DFT results

Within LAK on r²SCAN geometries, InGaZnO$_{4}$:Ta (R3m, 11.1% substitution on the Ga site, [Ta] = 1.4×10²¹ cm⁻³) (crystal with Ga and Zn in separate layers, periodic array of neutral dopants, at the undoped r2SCAN lattice, site symmetry m, no spin-orbit coupling) (remark: not checked against measurements; another form is close in energy, and other methods may prefer it) is found to have a no. of mobile electrons per dopant atom of 2.
Within r2SCAN meta-GGA, InAlP$_{2}$:Te (space group P-4m2) with Te substituting 6.25% of P, [Te_P] = 1.4×10²¹ cm⁻³ (ordered alloy, periodic array of neutral dopants, at the undoped r2SCAN lattice, no spin-orbit coupling) (remark: not checked against measurements) is found to have a no. of mobile electrons per dopant atom of 1.
Within TASK on r²SCAN geometries, Sb_Zn-doped Zn$_{2}$SnO$_{4}$ (P$_{4122}$) at 3.12% Zn-site occupancy, 7.7×10²⁰ cm⁻³ (periodic array of neutral dopants, site beside 4 O, at the undoped r2SCAN lattice, site symmetry 2, no spin-orbit coupling) (remark: not checked against measurements; one dopant per cell can't show mixed charge states) is found to have a no. of mobile electrons per dopant atom of 1.
Within LAK on r²SCAN geometries, α-Ga2O3 (R-3c) with Zr on 3.12% of the Ga sites (1.3×10²¹ cm⁻³) (periodic array of neutral dopants, at the undoped r2SCAN lattice, no spin-orbit coupling) (remark: not checked against measurements) is found to have a no. of mobile electrons per dopant atom of 1.
Within r2SCAN meta-GGA, ZnSe (F-43m) with Br on 6.25% of the Se sites (1.4×10²¹ cm⁻³) (periodic array of neutral dopants, at the undoped r2SCAN lattice, no spin-orbit coupling) (remark: not checked against measurements) is found to have a no. of mobile electrons per dopant atom of 1.
Within HSE06 on r²SCAN geometries, Si$_{3}$Ge (P-4m2) with a substitutional Te concentration of 3.8×10²⁰/cm³ (3.12% of Ge lattice sites) (ordered alloy, periodic array of neutral dopants, at the undoped r2SCAN lattice, no spin-orbit coupling) (remark: not checked against measurements) is found to have a no. of mobile electrons per dopant atom of 2 and a calculated forbidden energy gap of the dopant-free host of 0.905 eV.
MgZnO$_{2}$, Pmc2₁ phase, with 6.25% of O replaced by F (2.6 × 10^21 cm^-3) (ordered alloy, periodic array of neutral dopants, site beside 2 Mg and 2 Zn, at the undoped r2SCAN lattice, site symmetry m, no spin-orbit coupling) was studied in HSE06 on r²SCAN geometries (remark: not checked against measurements; another form is close in energy, and other methods may prefer it), where its no. of mobile electrons per dopant atom equals 1.
Within HSE06 on r²SCAN geometries, InSb (space group F-43m) doped with 9.0×10²⁰ cm⁻³ Si occupying 6.25% of the In sublattice (periodic array of neutral dopants, at the undoped r2SCAN+rVV10 lattice, no spin-orbit coupling) (remark: not checked against measurements) is found to have a no. of mobile electrons per dopant atom of 1 and a calculated forbidden energy gap of the dopant-free host of 0.315 eV.
Within TASK on r²SCAN geometries, ZnSe (space group F-43m) doped with 6.9×10²⁰ cm⁻³ Cl occupying 3.12% of the Se sublattice (periodic array of neutral dopants, at the undoped r2SCAN lattice, no spin-orbit coupling) (remark: not checked against measurements) is found to have a no. of mobile electrons per dopant atom of 1.
GaAs (space group F-43m) doped with 3.4×10²⁰ cm⁻³ Hf occupying 1.56% of the Ga sublattice (periodic array of neutral dopants, at the undoped r2SCAN lattice, no spin-orbit coupling) was studied in r2SCAN meta-GGA (remark: not checked against measurements; one dopant per cell can't show mixed charge states; dopant states pin the Fermi level, so the carrier count is an estimate), where its no. of mobile electrons per dopant atom equals 0.05.
the P63mc phase of ZnO incorporating 1.2×10²¹ Ce atoms per cm³ in place of 2.78% of its Zn atoms (periodic array of neutral dopants, at the undoped r2SCAN lattice, site symmetry m, no spin-orbit coupling) was studied in r2SCAN meta-GGA (remark: not checked against measurements; another form is close in energy, and other methods may prefer it; one dopant per cell can't show mixed charge states), where its no. of mobile electrons per dopant atom equals 1.
2H-phase MoTe$_{2}$ (P63/mmc) with 1% I-for-Te substitution (dopant concentration 2.6×10²⁰ cm⁻³) (bulk layered crystal, periodic array of neutral dopants, at the undoped r2SCAN+rVV10 lattice, no spin-orbit coupling) was studied in TASK on r²SCAN+rVV10 geometries (remark: not checked against measurements), where its no. of mobile electrons per dopant atom equals 1.
GaAlAs$_{2}$ (P-4m2) with a substitutional Te concentration of 3.4×10²⁰/cm³ (1.56% of As lattice sites) (ordered alloy, periodic array of neutral dopants, at the undoped r2SCAN lattice, no spin-orbit coupling) was studied in TASK on r²SCAN geometries (remark: not checked against measurements), where its no. of mobile electrons per dopant atom equals 1.
Within HSE06 on r²SCAN geometries, P-substituted Si$_{3}$Ge (P-4m2 host, 1.04% P occupancy of the Si sites, 3.8×10²⁰ dopants per cm³) (ordered alloy, periodic array of neutral dopants, site beside 4 Si, at the undoped r2SCAN lattice, site symmetry -42m, no spin-orbit coupling) (remark: not checked against measurements; another form is close in energy, and other methods may prefer it) is found to have a no. of mobile electrons per dopant atom of 1.
F-43m BP with [Te_P] = 2.7×10²¹ cm⁻³ (6.25% of P sites) (periodic array of neutral dopants, at the undoped r2SCAN lattice, no spin-orbit coupling) was studied in TASK on r²SCAN geometries (remark: not checked against measurements), where its no. of mobile electrons per dopant atom equals 1.
Within r2SCAN meta-GGA, BAs (F-43m) with Si on 3.12% of the B sites (1.1×10²¹ cm⁻³) (periodic array of neutral dopants, at the undoped r2SCAN lattice, no spin-orbit coupling) (remark: not checked against measurements) is found to have a no. of mobile electrons per dopant atom of 1.
Ta_Sn-doped Zn$_{2}$SnO$_{4}$ (P$_{4122}$) at 6.25% Sn-site occupancy, 7.7×10²⁰ cm⁻³ (periodic array of neutral dopants, at the undoped r2SCAN lattice, no spin-orbit coupling) was studied in TASK on r²SCAN geometries (remark: not checked against measurements), where its no. of mobile electrons per dopant atom equals 1.
MgZnO2 (Pmc21) with Al on 3.12% of the Mg sites (6.6×10²⁰ cm⁻³) (ordered alloy, periodic array of neutral dopants, at the undoped r2SCAN lattice, no spin-orbit coupling) was studied in TASK on r²SCAN geometries (remark: not checked against measurements), where its no. of mobile electrons per dopant atom equals 1.
cubic SrTiO3 (Pm-3m) with W on 12.5% of the Ti sites (2.1×10²¹ cm⁻³) (periodic array of neutral dopants, at the undoped r2SCAN lattice, no spin-orbit coupling) was studied in r2SCAN meta-GGA (remark: not checked against measurements), where its no. of mobile electrons per dopant atom equals 2.